First-principles data

The recoil ejection of W from the surface of (110) surface of tungsten, initially bare, with 4.7 chlorine atoms added per square nanometer (outward normal kick, W site with 10 W-W and 2 W-Cl bonds to the surface, 1.83 Å down from the uppermost atom, 0.85 nm² surface cell at 0 K) was studied in r2SCAN molecular dynamics (remark: not checked against measurements; the free atom's calculated spin isn't the real one's), where its estimated outward translational energy of the desorbed W atom after a recoil of 13.31 eV equals 0.49 eV.